- orthorhombic Ir-Co-Ru compound Ir$_4$Co$_2$Ru$_3$ in Immm: AM05 (remark: doubtful: it includes the strain energy of another functional's geometry) energy of mixing from Ir4Co5 and Ir4Ru5 in the I4/mmm structure 9.304 meV/atom
- orthorhombic Ir-Co-Ru compound Ir$_4$Co$_3$Ru$_2$ in Imm2: r²SCAN (remark: doubtful: it includes the strain energy of another functional's geometry) energy of mixing from Ir4Co5 and Ir4Ru5 in the I4/mmm structure 147.4 meV/atom